Simulation summary

a single Ga adatom on Pd(111) was studied in DFT (PBEsol), where its nearest Pd neighbor distance at the minimum-energy binding site equals 2.42 Å, its height above the topmost atom of the clean surface at the most stable adsorption site equals 1.82 Å, its q_Bader at the most stable adsorption site equals 0.52 e, its magnitude of the adatom's Hirshfeld magnetic moment (spin only) at the lowest-energy site equals 0.00 μB and its ΔE_hcp-fcc equals -0.048 eV.